An F atom (in C4HF5; bonded to C; F-C 1.32 Å; one of 2 alike) of reacted hexafluorobutadiene (split into C4HF5 (with H from the slab, on N) and F (with no bond to the surface)) on (0001) face of AlN with three quarters of its outermost aluminum atoms bound to NH2 and the remainder to NH3 (adsorption density 1.00 nm⁻²) was studied in r2SCAN ΔSCF on r2SCAN+rVV10 geometries (remark: not checked against measurements; the slab has an unscreened polarization field; other products may be lower), where its ΔBE F 1s vs. gaseous C4F6 reference (F bonded to C, r(F–C) 1.31 Å) equals -2.86 eV, its initial-state part of the F 1s shift (relative to F bonded to C in gaseous C4F6, F-C 1.31 Å) equals -1.92 eV and its final-state (screening) part of the F 1s shift (relative to F bonded to C in gaseous C4F6, F-C 1.31 Å) equals -0.94 eV.
Within DFT (r2SCAN), polar orthorhombic (Pca21) Hf0.75Zr0.25O2 with Ti on 6.25% of the cation sites (stress-free, one quasi-random Hf23Zr7Ti2O64 cell, uniform polarization reversal through the tetragonal structure) (remark: not checked against measurements) is found to have a polarisation switching barrier of 63.8 meV per formula unit, an energy difference between the reversed and initial states at fixed dopant positions of 1.4 meV per formula unit and a ½ΔP on switching, c-axis component of 51.2 μC cm⁻².
Within DFT (r2SCAN), BAs:Cd (F-43m, [Cd] = 2.3×10²¹ cm⁻³, 6.25% of the B sublattice) (periodically doped with neutral impurities, r2SCAN cell parameters from before doping, excluding SOC) (remark: not checked against measurements) is found to have a rigid-band EV − EF of the undoped host at the same hole density of 0.596 eV and a Fermi-level density of states N(EF) for the same number of holes in rigid host bands of 6.4e+21 per eV per cm³.
a freestanding ZrO2 membrane with (010) faces and 5 cation layers, derived from the monoclinic P21/c polymorph (clean surface) was studied in r2SCAN+rVV10 (remark: not checked against measurements), where its average metal–oxygen bond distance for surface O bonded to 2 cations equals 1.99 Å, its average q_Bader of surface O bound to 2 cations equals -1.24 e, its average metal–oxygen bond distance for surface O bonded to 4 cations equals 2.23 Å and its average q_Bader of surface O bound to 4 cations equals -1.38 e.
gaseous Ga(SiMe3)Cl2 (name: dichloro(trimethylsilyl)gallium) was studied in CCSD(T)//ωB97X-D3(BJ) (remark: not checked against measurements), where its first vertical ionization energy equals 9.73 eV, its adiabatic ionisation potential (AIP) equals 8.90 eV, its vertical EA equals 0.29 eV, its adiabatic electron affinity EA_ad equals 1.19 eV and its vertical photodetachment energy of the anion equals 2.24 eV.
Rh(cyclo[CCH2CH2CHCHCH2CH2CH])(EtC5H4) on Rh(100) was studied in RPBE//rev-vdW-DF2 (remark: the same calculation in rev-vdW-DF2 missed its lab check; an adsorbate's ring lies on the surface, and has nearly left its metal; some starts fell apart, so it may be short-lived), where its energy of formation from Rh(s), CH4(g) and H2(g) equals 17.01 eV.
Within G0W0@ωB97X-D3(BJ)//ωB97X-D3(BJ), gaseous IrCp(N2) (name: (cyclopentadienyl)(dinitrogen)iridium) (remark: not checked against measurements) is found to have a binding energy of occupied level 13 counted down from the HOMO, degenerate levels counted once of 15.5 eV, a binding energy of occupied level 14 counted down from the HOMO, degenerate levels counted once of 15.9 eV, a binding energy of occupied level 15 counted down from the HOMO, degenerate levels counted once of 17.9 eV, a binding energy of occupied level 16 counted down from the HOMO, degenerate levels counted once of 18.3 eV, a binding energy of occupied level 17 counted down from the HOMO, degenerate levels counted once of 20.0 eV and a binding energy of occupied level 18 counted down from the HOMO, degenerate levels counted once of 22.9 eV.
lone vanadium adatom on suspended monolayer 1H-WSe2 with one W vacancy and its entire first Se coordination shell of six atoms also vacant (adsorbed state, 74-atom supercell of the sheet) was studied in HSE06+rVV10 on r2SCAN+rVV10 geometries, where its energy of the highest occupied state referenced to the atom-side vacuum level equals -5.50 eV and its LUMO energy relative to the vacuum level on the atom's side equals -4.55 eV.
a single Ag adatom at an A step (with a square microfacet) of Re(0001) was studied in transition-state theory on RPBE with r2SCAN+rVV10's prefactor (remark: the same calculation in r2SCAN+rVV10 missed its lab check on barriers), where its hop frequency per pathway for crossing the descending step at 25 °C equals 5.4e+08 s⁻¹, its hop frequency per pathway for crossing the descending step at 100 °C equals 2.6e+09 s⁻¹, its hop frequency per pathway for crossing the descending step at 250 °C equals 1.5e+10 s⁻¹ and its hop frequency per pathway for crossing the descending step at 400 °C equals 4e+10 s⁻¹.
The reaction Sc* + 3 F* + 3 HCOOH(g) → Sc vacancy + Sc(HCOO)3(g) + 3 HF(g) at a top Sc atom (originally bonded to 6 F) on hexacoordinate site on the (100) face of ScF3 (simulation cell with a 1.62 nm² cross-section parallel to the surface) was studied in r2SCAN+rVV10 (remark: this method missed its lab check on which materials etch; includes a rearrangement of the surface; the vacancy's form may be peculiar to r2SCAN+rVV10), where its overall reaction energy per removed atom equals 4.19 eV.
Within r2SCAN+rVV10//rev-vdW-DF2, the reaction Zn(acac)* → Zn* + acac* on Pt(111) (acac: acetylacetonate) (remark: this method puts whole depositions too far uphill) is found to have an energy of reaction with all species adsorbed separately of 0.86 eV.
The band of the antisymmetric Al-O stretch of O bonded to three Al (one mode per cell) at the reacting site after the step O-SiMe3* + Al2Me6 → O-Al2Me5* + SiMe4 (earlier: SiMe3(NMe2) binds at O-H and loses NMe2 as HNMe2) on hydroxylated α-Al2O3(0001) surface with 15.3 bridging OH groups per nm² (cell covering 1.4 square nanometres) was studied in DFT (PBEsol) (remark: such values missed their lab check in r2SCAN+rVV10; the product may have lower forms), where its harmonic frequency ω equals 765 cm^-1.
a regular As–As bond with an extra O near the interface of As-terminated In0.5Ga0.5As(001) capped by Al2O3 (d = 1.2 Å into In0.5Ga0.5As, interface 1: upper As-term. In0.5Ga0.5As(001)/Al2O3) was studied in TASK (remark: one site in one model; one charge is only metastable; the same calculation in HSE06 missed its lab check), where its ε(+2/+1) − E_VBM, In0.5Ga0.5As equals -0.37 eV.
Within DFT (PBEsol), Pca2₁ HfO2 with 6.25% Mg on cation sites, compensated by vacancies on 3.12% of O sites (uniform switching through the tetragonal structure, (111) film, ε_biax = -2%, one quasirandom Hf30Mg2O62 cell) (remark: not checked against measurements; the tetragonal structure is distorted) is found to have a polarisation switching barrier of 37.3 meV per formula unit, an energy difference between the reversed and initial states at fixed dopant positions of 11.9 meV per formula unit and a ½ΔP on switching, c-axis component of 48.5 μC cm⁻².
Within HSE06 on r2SCAN geometries, a Zn atom (neighbours O at 2.00, 2.02, 2.04 and 2.17 Å; H at 1.67 Å; nearest metal Ga at 2.89 Å; 1.67 Å from the defect) at interstitial H (charge -1; as H on metal; nearest metals Zn at 1.7 Å, In at 1.8 Å, Ga at 2.8 Å, Ga at 2.9 Å and Ga at 3.4 Å) in a-InGaZnO (In:Ga:Zn = 1:4:1) (remark: such values missed their lab check; a learned potential made the glass; usually not the lowest form at this charge; the sign means little, as η is near 1) is found to have a C_Q(⁶⁷Zn) of 15.5 MHz and an electric field gradient asymmetry parameter of 1.
Within rev-vdW-DF2, (CH3)2NNH2(ad) → CH3N(CH2)NH2(ad) + H(ad) on Mo(110) with toluene precoverage 1.1 nm⁻² (1.75 nm² of surface per periodic cell) (remark: this method missed its lab check on clean surfaces' barriers) is found to have an activation energy from the adsorbed reactant of 0.44 eV.
C_i-Mg_Si in 4H-carborundum (cubic-like Si lattice site (k), N↑ − N↓ = 1 at charge +1 and 0 at charge 0 (moments in μB), local-minimum but not lowest-energy structure at charge 0) was studied in hybrid DFT (HSE06) (remark: it has rearranged away from the named sites; such energies were too low in their lab check), where its Eem^vert (e⁻ capture, initial q = +1) equals 1.34 eV, its E_opt (vertical), electron photoionization to the conduction band from charge 0 equals 2.73 eV, its vertical emission energy for radiative hole capture at charge state 0 equals 0.41 eV and its Franck-Condon photoionization energy for hole release from charge +1 equals 1.80 eV.
Within HSE06 on r2SCAN geometries, a Zn atom (neighbours O at 1.96, 2.11, 2.15, 2.18 and 2.18 Å; nearest metal Ga at 2.84 Å; 2.64 Å from the defect) at interstitial H (charge +1; as a hydroxyl; nearest metals Zn at 2.4 Å, Ga at 2.4 Å, In at 2.4 Å, Zn at 2.6 Å and In at 2.7 Å) in a-InGaZnO (In:Ga:Zn = 2:1:3) (remark: such values missed their lab check; a learned potential made the glass; includes a lasting rearrangement of the glass) is found to have a C_Q(⁶⁷Zn) of 24.8 MHz and an electric field gradient asymmetry parameter of 0.49.
Within DFT (r2SCAN), H_i-C_As in cubic boron monoarsenide (charge -1, C3v symmetry, local vibrational mode: the 7th highest of 7 found about its light atoms, 2-fold degenerate, in a phonon gap) (remark: its lab check passed, but had no case like this; further local modes may be missing) is found to have a ¹²C→¹³C isotope shift of the harmonic frequency for the defect's C atom of -5.1 cm^-1.
Within rev-vdW-DF2, the reaction Si2H6* → 2 SiH3* on Ru(10-15) precovered with 2.4 Me-amd per nm² (1.69 nm² cell, Me-amd: N,N'-dimethylacetamidinate) (remark: this method missed its lab check on clean surfaces' barriers; an adsorbate has partly split; an adsorbed state may be short-lived; it may split as it lands; the barrier may be far too high, as the path may not begin at the reactant's lowest pose; only an estimate, as no saddle converged) is found to have an activation energy from the adsorbed reactant of 0.56 eV.
Within PBE0-D3(BJ)//ωB97X-D3(BJ), the gas-phase dissociative ionization e⁻ + Ta(NtBu)(NMe2)2 → Ta(NtBu)(NMe2) + NMe2⁺ (rearranged) + 2 e⁻ (remark: not checked against measurements) is found to have a thermodynamic energy threshold E_thr at 0 K of 9.82 eV.
Within r2SCAN-D4//ωB97X-D3(BJ), the product complex of the gas-phase ligand exchange Ni(Me-amd)2 + AlH3 → NiH(Me-amd) + AlH2(Me-amd) (singlet; Me-amd: N,N'-dimethylacetamidinate) (remark: not checked against measurements; spin-contaminated) is found to have an enthalpy change from the free reactants at 298 K of -241.3 kJ/mol.
Within r2SCAN on HSE06 geometries, C on O's site next to C on O's site in HfZrO4 in Pc (polar orthorhombic phase, Hf and Zr in alternate (001) planes, charge +1, spin 1/2, on the O site with 2 Hf and 2 Zr at a mean 2.19 Å and the O site with 2 Hf and 2 Zr at a mean 2.19 Å, about C1 symmetry, nucleus: C with 1 C at 1.30 Å, 2 Zr at 2.27 to 2.32 Å and 2 Hf at 2.52 to 2.89 Å, part of the defect, 1.3 Å from the atom with the most spin) (remark: this charge is never the stable one) is found to have a site spin magnetisation (Voronoi-cell integration) of 0.221 electrons.
The reaction N(g) → N(surface) on N-adsorbed Ag(111) (θ = 10.4 N/nm², initially adsorbate-free surface) (simulation cell with a 0.86 nm² cross-section parallel to the surface) was studied in RPBE//r2SCAN+rVV10 (remark: r2SCAN+rVV10 missed its lab check; a rebuilt layer, which a real surface needn't reach), where its cumulative average reaction energy up to this coverage, starting from zero equals -2.04 eV.